First-principles data

HSE06 on r2SCAN geometries gives an O atom (bonded to 1 In and 3 Zn at 1.91 to 2.16 Å) in a-InZnO (In:Zn = 1:5) (defect-free, quenched sample 6) (remark: such values missed their lab check; a learned potential made the glass) a nuclear quadrupole coupling constant C_Q of ¹⁷O of -0.76 MHz. PBEsol predicts that Mn at the Sc site in the (111)-oriented Al3Sc/TiN coincidence-lattice interface with Ti-terminated TiN (one solute atom per 0.87 nm², matched at 1:4 surface cells, rotated by 0°, TiN strained by -3.4% and -3.4%) (remark: the same calculation in r2SCAN missed its lab check; an idealized interface, with no sites tried inside the TiN; the conductor would break within itself first) has a ΔW_sep per solute atom (Rice-Wang), solute on the TiN fracture surface, negative for embrittlement of 2.38 eV. harmonic transition-state theory on RPBE//rev-vdW-DF2 predicts that the elementary step Al(C2H5)3* ⟶ Al(C2H5)2* + C2H5* on RuAl(100) (Al termination) precovered with 1.9 PF3/nm² (1.07 nm² cell) (remark: an adsorbed state may be short-lived; no saddle, and the path may rise further; may be too fast, as any rise to the separated fragments isn't counted) has a decadic logarithm of the forward rate coefficient in s⁻¹ at 200 °C of 7.1, a decadic logarithm of the forward rate coefficient in s⁻¹ at 300 °C of 8.0 and a decadic logarithm of the forward rate coefficient in s⁻¹ at 400 °C of 8.6. HSE06-D3(BJ)//r2SCAN+rVV10 with a CCSD(T) cluster correction predicts that the reaction O-H* + Si2Cl6 → O-Si(SiCl3)Cl2* + HCl (first ligand exchange; SiCl3 = trichlorosilyl) on dried amorphous SiO2, with strained, exposed Si and 1.4 free OH per nm² (1.45 nm² cell) (remark: r2SCAN+rVV10 missed its lab check on barriers; one patch of a glass that a learned potential made) has a barrier height measured from the separated reactants of 0.13 eV and a reverse activation energy relative to the adsorbed products of 0.84 eV. ωB97M-V/SMD//B3LYP-D4 gives Si-N bond breaking in silicon nitride (modeled by the cluster Si(NHSiH3)F2-NHSiH3) by an aqueous F⁻/NH4⁺ etchant (3 further explicit waters, etchant at 1 mol/L, its parts already together, associative path) (remark: this method missed its lab check) an electronic energy of the entrance-channel complex relative to the separated-reactant asymptote of -37.8 kJ/mol, an E_el(TS1, Si-F formation) − E_el(separated reactants) of -29.7 kJ/mol, an electronic energy of the first intermediate (adduct) relative to the separated reactants of -83.8 kJ/mol, an electronic energy of the hydrogen-transfer transition state (TS2) referenced to the infinitely separated reactants of -30.0 kJ/mol, an electronic energy of the second reaction intermediate (adduct) measured from the reactants at infinite separation of -53.2 kJ/mol and an electronic energy of transition state 3, where the silicon–oxygen bond forms, relative to infinitely separated reactants of -26.5 kJ/mol. HSE06 on r2SCAN geometries gives an O atom (bonded to 5 In at 2.21 to 2.55 Å) in amorphous In-Ga oxide (In:Ga = 1:1) (defect-free, quenched sample 5) (remark: such values missed their lab check; a learned potential made the glass) a nuclear quadrupole coupling constant C_Q of ¹⁷O of 1.89 MHz. HSE06 gives the Si–vacancy complex (Si_{Al}–V_{Al}) in AlN (charge 0, spin 1, about C1 symmetry, nucleus: Al with 4 N at 1.87 to 1.90 Å, 1.87 Å from the atom with the most spin) a ²⁷Al nuclear quadrupole coupling constant (NQCC) of 3.06 MHz, a quadrupolar asymmetry parameter η_Q of 0.65, a spin-up minus spin-down electron count in the atom's Voronoi cell of 0.000 electrons, a spin-up minus spin-down s occupation in the atom's PAW sphere of -0.003 electrons, a N_p↑ − N_p↓ in the atom's PAW sphere of -0.005 electrons and a d contribution to the site's PAW-sphere spin magnetisation of 0.004 electrons. ωB97X-D3(BJ) gives gaseous BBr3(NHMe2)⁻ (doublet, in loosely held pieces, anion of: tribromo(dimethylamine)boron) a zero-point energy E_ZP of 2.781 eV.